1. zinc monoxide, pair made of substitutional S on the O site and substitutional Cu on the Zn site (S_O–Cu_Zn), charge +2, spin 1/2, about C1 symmetry, nucleus: Zn with 4 O at 1.91 to 2.03 Å and 1 Cu at 2.59 Å, 2.59 Å from the atom with the most spin: HSE06 net spin on the atom (in its Voronoi cell) 0.004 electrons, net s spin on the atom (in its PAW sphere) -0.002 electrons, net p spin on the atom (in its PAW sphere) -0.002 electrons, net d spin on the atom (in its PAW sphere) 0.007 electrons
2. 4H-SiC (P63mc), B on C's site next to Cl on C's site, 4H polytype, charge -1, spin 1/2, on the hexagonal site of C and the quasi-cubic site of C, about C1 symmetry, nucleus: Si with 4 C at 1.88 to 1.90 Å and 1 Si at 2.65 Å, 2.65 Å from the atom with the most spin: HSE06 net spin on the atom (in its Voronoi cell) 0.058 electrons, net s spin on the atom (in its PAW sphere) 0.003 electrons, net p spin on the atom (in its PAW sphere) 0.002 electrons, net d spin on the atom (in its PAW sphere) 0.014 electrons
3. gallium mononitride, pair made of substitutional Sc on the Ga site and substitutional Fe on the Ga site (Sc_Ga–Fe_Ga), charge +1, spin 2, about C1 symmetry, nucleus: Fe with 4 N at 1.87 to 1.94 Å, part of the defect and with the most spin: DD-PBE0 on HSE06 geometries net spin on the atom (in its Voronoi cell) 3.607 electrons
4. hexagonal lanthanum(III) oxide (No. 164), pair made of an O monovacancy and substitutional Y on the La site (V_O–Y_La), charge +1, spin 1/2, on the O site with 6 La at a mean 2.73 Å, about Cs symmetry, nucleus: La with 6 O at 2.31 to 2.76 Å, 3.89 Å from the atom with the most spin, mean of 2 alike: PBEsol on HSE06 geometries net spin on the atom (in its Voronoi cell) 0.118 electrons
5. sapphire (aluminium oxide), substitutional Rh on the Al site (Rh_Al), charge -1, spin 1/2, about C1 symmetry, nucleus: Rh with 6 O at 2.03 to 2.21 Å, part of the defect and with the most spin: r2SCAN on HSE06 geometries net spin on the atom (in its Voronoi cell) 0.767 electrons
6. HfZrO4 (Pc), Mg on Hf's site next to W on Hf's site, polar orthorhombic phase, Hf and Zr in alternate (001) planes, charge -1, spin 1/2, about C1 symmetry, nucleus: Mg with 6 O at 2.07 to 2.26 Å, part of the defect, 3.64 Å from the atom with the most spin: HSE06 net spin on the atom (in its Voronoi cell) 0.000 electrons
7. cubic yttrium(III) oxide (No. 206), pair made of substitutional Zr on the Y site and substitutional Si on the Y site (Zr_Y–Si_Y), charge +1, spin 1/2, on the Y site with 6 O at a mean 2.28 Å and the Y site with 6 O at a mean 2.28 Å, about C1 symmetry, nucleus: Y with 6 O at 2.21 to 2.66 Å, 3.98 Å from the atom with the most spin: HSE06 (remark: this charge is never the stable one) net spin on the atom (in its Voronoi cell) 0.124 electrons, net s spin on the atom (in its PAW sphere) 0.007 electrons, net p spin on the atom (in its PAW sphere) 0.023 electrons, net d spin on the atom (in its PAW sphere) 0.047 electrons, net f spin on the atom (in its PAW sphere) 0.002 electrons
8. monoclinic HfO2 (P21/c), La on Hf's site next to Y on Hf's site, charge -1, spin 1/2, about C1 symmetry, nucleus: Hf with 7 O at 2.04 to 2.22 Å, 3.0 Å from the atom with the most spin: DD-PBE0 on HSE06 geometries (remark: this charge is never the stable one) net spin on the atom (in its Voronoi cell) -0.005 electrons